{"formula": "amorphous form of InGaZnO4", "case": "Ga atom (bonded to 4 O; 2.07 Å from the defect) at an O vacancy (charge +2; the missing O was bonded to 1 Ga and 3 Zn; nearest metals Zn at 2.1 Å, Zn at 2.1 Å, Ga at 2.1 Å, Zn at 2.3 Å and Ga at 3.1 Å)", "xc": "HSE06 on r²SCAN geometries", "remark": "such values missed their lab check; a learned potential made the glass", "quadrupole interaction constant C_Q of the ⁷¹Ga nucleus [MHz]": 13.4}